With RPBE//rev-vdW-DF2, we obtain for CH<sub>2</sub>CCHC(CH<sub>2</sub>)OH* on NiSi(010) (Ni/Si termination, cell with b < a < c) (remark: the same calculation in rev-vdW-DF2 missed its lab check on binding energies) a harmonic-oscillator adsorption free energy at 10 Pa, 200 °C of -0.51 eV, a harmonic-oscillator adsorption free energy at 10 Pa, 300 °C of -0.19 eV and a harmonic-oscillator adsorption free energy at 10 Pa, 400 °C of 0.12 eV. Calculations on the Pd(111) surface carrying 30.5 adsorbed fluorine atoms per nm², with no termination before adsorption (surface area of 0.79 nm² per cell) with r2SCAN+rVV10 (remark: a rebuilt layer, which a real surface needn't reach; from a provisional projection; its electronic state is in doubt; r2SCAN+rVV10's magnetism here may be an artefact) yield an average back-bond ICOHP to Pd before surface modification (bonds that stay intact, surface Pd that receives 1 added F) of -0.86 eV and a mean ICOHP of remaining palladium–palladium back bonds after the modification at surface Pd attached to 1 added F of -0.85 eV.